Computed values

| Formula | Space group | System | Theory | Result |
|---|---|---|---|---|
| Ni | Fm-3m | Cl trapped at a vacancy, ferromagnetic, Cl next to 12 Ni | RPBE | d_min(Cl-Ni) 2.34 Å; d(Cl–V_Ni) with the vacancy at the nearest ideal Ni site 0.38 Å |
| substitutional Cl on the Al site at the Σ5(310)[001] symmetric tilt grain boundary of CsCl-type NiAl | - | solute coverage 1.29 atoms/nm² | r2SCAN | closest Cl-Ni approach 2.20 Å; closest Cl-Al approach 2.32 Å; additional expansion perpendicular to the boundary plane vs. the clean boundary 0.04 Å |